First-principles data

CaZnGe2O6 [C2/c] / r2SCAN / mean electron mass 0.39 electron masses
lead sulphite [Pnma, no. 62] / r2SCAN / mean electron mass 1.10 electron masses
lithium nitridotungstate [P4_2/nmc, no. 137] / r2SCAN / mean electron mass 1.80 electron masses
SbP2O6F [C2/c, no. 15] / r2SCAN / mean electron mass 1.50 electron masses
K2PbRh2O6 [C2/m, no. 12] / r2SCAN / mean electron mass 0.89 electron masses
RbPrSe4 [P4/nbm, no. 125] / r²SCAN+rVV10 / mean electron mass 0.50 electron masses
β-lithium iodate / r2SCAN / mean electron mass 2.40 electron masses
Cs3BiF6 [P2_1/c, no. 14] / r2SCAN / mean electron mass 2.20 electron masses
Rb2AgF5 [P4/mmm] / r2SCAN / mean electron mass 0.74 electron masses
K3Tl2RhO6 [C2/m, no. 12] / r2SCAN / mean electron mass 0.72 electron masses
AcScO2S [P4mm] / r2SCAN / mean electron mass 0.84 electron masses
orthorhombic CaGe2O5 / r2SCAN / mean electron mass 0.34 electron masses